DFT results

Q: What does optB88-vdW give for CdAlSbSe (space group R3m) (-3% biaxial strain in the (0001) plane)?
A: The lowest optical phonon at the zone centre (negative if imaginary) is 40.93 cm⁻¹.

Task: estimate the PBEsol result for GaAl3AsSb3 (space group P3m1).
Answer: lowest optical phonon at the zone centre (negative if imaginary) 39.69 cm⁻¹

Q: What does PBEsol give for MgZnTe₂ (space group I4̄2d) (+0.5% biaxial strain in the (110) plane)?
A: The lowest optical phonon at the zone centre (negative if imaginary) is 51.26 cm⁻¹.

Task: estimate the r2SCAN result for Lu2OSeF2 (space group R-3m) (+2% biaxial strain in the (11-20) plane).
Answer: lowest optical phonon at the zone centre (negative if imaginary) 47.38 cm⁻¹, mean electronic relative permittivity 4.622 and long-wavelength refractive index (mean over directions) 2.150

Q: What does PBEsol give for MgCd₄Se₃Te₂ (space group R3m)?
A: The lowest optical phonon at the zone centre (negative if imaginary) is 20.87 cm⁻¹, the mean lattice thermal conductivity at 300 K is 4.195 W/(m K), the lattice thermal conductivity across the c axis at 300 K is 4.665 W/(m K) and the mean lattice thermal conductivity at 300 K with a single isotope of each element is 4.268 W/(m K).

Task: estimate the r2SCAN+D3(BJ) result for AgLa₂C₃O₉F (space group P6̄m2).
Answer: lowest optical phonon at the zone centre (negative if imaginary) 68.13 cm⁻¹, mean electronic relative permittivity 3.262, long-wavelength refractive index (mean over directions) 1.806 and birefringence (extraordinary less ordinary index) -0.190

Task: estimate the r2SCAN result for AlBN₂ (space group R3m).
Answer: lowest optical phonon at the zone centre (negative if imaginary) 317.3 cm⁻¹, mean lattice thermal conductivity at 300 K 23.35 W/(m K), lattice thermal conductivity across the c axis at 300 K 17.75 W/(m K) and mean lattice thermal conductivity at 300 K with a single isotope of each element 23.58 W/(m K)

Task: estimate the r2SCAN result for HfZrCo₄ (space group F4̄3m).
Answer: lowest optical phonon at the zone centre (negative if imaginary) 117.4 cm⁻¹